## platinum nickel silicide PtNi₂Si₃ (R3m)
HISS results
density of states N(E) averaged over approximately E_F ± 0.4 eV: 0.306 states/eV per atom

## calcium indium oxide Ca₄In₂O (I4₁/amd)
DFT-r2SCAN results
density of states N(E) averaged over approximately E_F ± 0.4 eV: 0.303 states/eV per atom

## Ti₂CrCN₂ (I4mm), vanadium on the chromium site, 20% V-doped
DFT (LDA) results
remark: not the ground state
density of states N(E) averaged over approximately E_F ± 0.4 eV: 0.684 states/eV per atom
total spin magnetic moment of the cell: 0.000 μ_B
largest local spin magnetic moment μ_spin: 0.000 μ_B

## cobalt aluminum germanide Co₂AlGe (P4/mmm), neutral germanium monovacancy (VGe), supercell of 32 atoms
DFT-HSE06 results
density of states N(E) averaged over approximately E_F ± 0.4 eV: 0.282 states/eV per atom

## Y-Ga-Al compound YGa₅Al (P4/mmm)
TASK results
density of states N(E) averaged over approximately E_F ± 0.4 eV: 0.326 states/eV per atom

## Ti2AgAl3 (R-3m), Sn substituting for Al, 1 in 12
r2SCAN+D3(BJ) results
density of states N(E) averaged over approximately E_F ± 0.4 eV: 0.544 states/eV per atom
spin polarisation of the electronic states near the Fermi level: -34.36 %
total spin magnetic moment of the cell: 6.408 μ_B
largest local spin magnetic moment μ_spin: 0.784 μ_B

## V5S8 (C2/m), P substituting for V (site 1 of 3), 20% P
AM05 results
density of states N(E) averaged over approximately E_F ± 0.4 eV: 0.732 states/eV per atom
spin polarisation of the electronic states near the Fermi level: 14.91 %
total spin magnetic moment of the cell: 4.228 μ_B
largest local spin magnetic moment μ_spin: 1.134 μ_B

## Hf5Al11 (P4mm), neutral H interstitial, 32-atom cell
r2SCAN+D3(BJ) results
density of states N(E) averaged over approximately E_F ± 0.4 eV: 0.319 states/eV per atom

## ordered Sn₀.₁Si₀.₄Ge₀.₅ (R3m), gallium on the silicon site (GaSi) (site 1 of 4), site fraction 1/16
DFT-PBEsol results
density of states N(E) averaged over approximately E_F ± 0.4 eV: 0.091 states/eV per atom

## strontium iridium aluminum germanide Sr₂Ir₄AlGe₃ (P4̄m2), neutral germanium monovacancy (VGe) (4-fold site), supercell of 30 atoms
DFT-HSE06 results
density of states N(E) averaged over approximately E_F ± 0.4 eV: 0.312 states/eV per atom

## Hf-Fe-Ni compound HfFe₄Ni (F4̄3m)
DFT-PBEsol results
density of states N(E) averaged over approximately E_F ± 0.4 eV: 1.117 states/eV per atom
spin polarisation of the electronic states near the Fermi level: -27.10 %
shear modulus (VRH average): 98.48 GPa
Hill-averaged Young's modulus: 252.1 GPa
stiffness matrix element C11: 294.4 GPa
stiffness matrix element C12: 138.9 GPa

## titanium gallium carbide Ti₁₀Ga₆C (P3̄1m), zinc on the gallium site (ZnGa), site fraction 1/18
DFT-HSE06 results
density of states N(E) averaged over approximately E_F ± 0.4 eV: 0.604 states/eV per atom